First-principles data

With hybrid DFT (HSE06), we obtain for CrO4Sb (space group No. 65) (temperature: 300) a share of the heat-carrying phonons' scattering that is by four-phonon collisions at 300 K by the Boltzmann equation in HSE06 of 2.9 % and a free path beyond which half of the heat is carried at 300 K by the Boltzmann equation in HSE06 of 96.6 nm.
With hybrid DFT (HSE06), we obtain for Ba2IrO5 (space group No. 62) (temperature: 300) a share of the heat-carrying phonons' scattering that is by four-phonon collisions at 300 K by the Boltzmann equation in HSE06 of 16.3 % and a free path beyond which half of the heat is carried at 300 K by the Boltzmann equation in HSE06 of 6.9 nm.
Calculations on Cu2HgSnSe3S (space group Cm) (temperature: 300) with hybrid DFT (HSE06) yield a share of the heat-carrying phonons' scattering that is by four-phonon collisions at 300 K by the Boltzmann equation in HSE06 of 26.1 % and a free path beyond which half of the heat is carried at 300 K by the Boltzmann equation in HSE06 of 130.6 nm.
With hybrid DFT (HSE06), we obtain for In5SnSb3Te (space group P1) (temperature: 300) a share of the heat-carrying phonons' scattering that is by four-phonon collisions at 300 K by the Boltzmann equation in HSE06 of 15.1 % and a free path beyond which half of the heat is carried at 300 K by the Boltzmann equation in HSE06 of 148.5 nm.
With hybrid DFT (HSE06), we obtain for GeV2O6 (space group P-1) (temperature: 300) a share of the heat-carrying phonons' scattering that is by four-phonon collisions at 300 K by the Boltzmann equation in HSE06 of 5.0 % and a free path beyond which half of the heat is carried at 300 K by the Boltzmann equation in HSE06 of 33.2 nm.
With hybrid DFT (HSE06), we obtain for Ba3Sn2 (space group No. 127) (temperature: 300) a share of the heat-carrying phonons' scattering that is by four-phonon collisions at 300 K by the Boltzmann equation in HSE06 of 11.7 % and a free path beyond which half of the heat is carried at 300 K by the Boltzmann equation in HSE06 of 11.3 nm.
Calculations on BiFeMg2O6 (space group No. 146) (temperature: 300) with hybrid DFT (HSE06) yield a share of the heat-carrying phonons' scattering that is by four-phonon collisions at 300 K by the Boltzmann equation in HSE06 of 3.4 % and a free path beyond which half of the heat is carried at 300 K by the Boltzmann equation in HSE06 of 83.6 nm.
Calculations on Mn3O6Te (space group No. 148) (temperature: 300) with hybrid DFT (HSE06) yield a share of the heat-carrying phonons' scattering that is by four-phonon collisions at 300 K by the Boltzmann equation in HSE06 of 10.3 % and a free path beyond which half of the heat is carried at 300 K by the Boltzmann equation in HSE06 of 24.2 nm.
Calculations on AsNiO3 (space group No. 162) (temperature: 300) with hybrid DFT (HSE06) yield a share of the heat-carrying phonons' scattering that is by four-phonon collisions at 300 K by the Boltzmann equation in HSE06 of 3.0 % and a free path beyond which half of the heat is carried at 300 K by the Boltzmann equation in HSE06 of 81.7 nm.
Calculations on Cl3Gd2 (space group No. 12) (temperature: 300) with hybrid DFT (HSE06) yield a share of the heat-carrying phonons' scattering that is by four-phonon collisions at 300 K by the Boltzmann equation in HSE06 of 8.5 % and a free path beyond which half of the heat is carried at 300 K by the Boltzmann equation in HSE06 of 22.7 nm.
With hybrid DFT (HSE06), we obtain for AgSSc3 (space group No. 63) (temperature: 300) a share of the heat-carrying phonons' scattering that is by four-phonon collisions at 300 K by the Boltzmann equation in HSE06 of 6.6 % and a free path beyond which half of the heat is carried at 300 K by the Boltzmann equation in HSE06 of 16.9 nm.
Calculations on Bi10Te3 (space group No. 166) with HSE06+D3 yield a share of the heat-carrying phonons' scattering that is by four-phonon collisions at 300 K by the Boltzmann equation in HSE06 of 15.9 % and a free path beyond which half of the heat is carried at 300 K by the Boltzmann equation in HSE06 of 22.5 nm.
With HSE06+D3, we obtain for CrSiSe3 (space group R-3) (temperature: 300) a share of the heat-carrying phonons' scattering that is by four-phonon collisions at 300 K by the Boltzmann equation in HSE06 of 4.0 % and a free path beyond which half of the heat is carried at 300 K by the Boltzmann equation in HSE06 of 102.4 nm.
With hybrid DFT (HSE06), we obtain for MnO6Pd3 (space group No. 65) (temperature: 300) a share of the heat-carrying phonons' scattering that is by four-phonon collisions at 300 K by the Boltzmann equation in HSE06 of 7.9 % and a free path beyond which half of the heat is carried at 300 K by the Boltzmann equation in HSE06 of 116.3 nm.
Calculations on Mg2O3V (space group No. 12) (temperature: 300) with hybrid DFT (HSE06) yield a share of the heat-carrying phonons' scattering that is by four-phonon collisions at 300 K by the Boltzmann equation in HSE06 of 5.4 %, a free path beyond which half of the heat is carried at 300 K by the Boltzmann equation in HSE06 of 54.3 nm and a rise in the lattice thermal conductivity in HSE06 at 300 K with one isotope of each element of 3.84 %.
With hybrid DFT (HSE06), we obtain for calcite-type VBO3 (space group R-3c) (temperature: 300) a share of the heat-carrying phonons' scattering that is by four-phonon collisions at 300 K by the Boltzmann equation in HSE06 of 3.2 % and a free path beyond which half of the heat is carried at 300 K by the Boltzmann equation in HSE06 of 45.6 nm.